Calculated properties

According to r2SCAN meta-GGA, the F_O–Al_Si center in α-quartz silicon(IV) oxide (charge 0, C1 symmetry, atom: the defect's Al, with 3 O and 1 F as neighbours) has an Einstein frequency along the stiffest axis (all other atoms fixed) of 655 1/cm, a single-atom vibrational frequency along the axis of intermediate stiffness with all other atoms frozen of 623 1/cm and a lowest vibrational wavenumber from the single-atom partial Hessian (all other atoms frozen) of 345 1/cm.
According to ωB97X-D3(BJ), the bimolecular gas-phase exchange MoCl4 + SiH2Cl2 → MoHCl3 + SiHCl3 has an internuclear separation of the reacting Mo–Cl bond in the first reactant of 2.22 Å, a Mayer bond order of the first reactant's reacting molybdenum–chlorine bond of 1.12, a Hirshfeld partial charge on the Mo atom of the first reactant of 0.61 e, a length of the reacting Si–H bond in the second reactant of 1.47 Å, a Mayer bond order (MBO) of the reactive Si–H bond in the second reactant of 0.94 and a Hirshfeld charge on Si in the second reactant of 0.35 e.